crystal & space group & system & method & result \\
\hline
ordered CdTe₀.₇₅Se₀.₂₅ & Pmm2, No. 25 & - & r²SCAN+rVV10 & density 5.74 g/cm³; energy above competing phases 8 meV/atom; cohesive energy 2.50 eV/atom \\
CuAu-ordered Ga₀.₅Al₀.₅As & P4̄m2, No. 115 & - & HSE06 with spin-orbit coupling & calculated band gap 1.73 eV \\
YbPd₃B(1 0 0) & Pm3̄m, No. 221 & - & r²SCAN+rVV10 & surface energy 1.48 J/m² \\
ordered Ga₀.₁₂₅Al₀.₈₇₅N & Cm, No. 8 & beryllium-on-aluminum substitution & the study of a defect (r²SCAN, against HSE06's band edges, with one trapped carrier's self-interaction removed) & defect's formation energy in mid-gap, under the growth that favours it 1.04 eV \\
MnSiB & P21/m & (101) surface & r2SCAN & surface energy 2.25 J/m² \\
Y2ZnS4 & Pnma & - & r2SCAN & formation energy -1.98 eV per atom \\
BaSrLaBiO6 & P-1 & - & DD-r²SCANH with spin-orbit coupling & excess of the least direct gap over the band gap by DD-r2SCANH 0.38 eV \\
Ca₆HfS₈ & Fm3̄m, No. 225 & - & r2SCAN & density 3.12 g/cm³; energy above competing phases -8 meV/atom; cohesive energy 5.17 eV/atom \\
Ruddlesden-Popper Sr₃Mn₂O₇ & - & neutral oxygen vacancy defect & r2SCAN & change of the net moment by a vacancy 0.00 μB \\
ZnInAlO₄ & Cmcm, No. 63 & - & PBE0 & formation energy -2.11 eV per atom \\
lanarkite-type Pb₂MoO₅ & - & - & r²SCAN+rVV10 & depth of the self-trapped electron's level 1.42 eV; electron self-trapping energy 0.48 eV; depth of the level of an electron self-trapped on Mo 1.42 eV \\
Ag₂ZnGeTe₄ & I4̄, No. 82 & - & HSE06 & calculated least direct gap 0.88 eV; calculated band gap with spin-orbit coupling 0.66 eV \\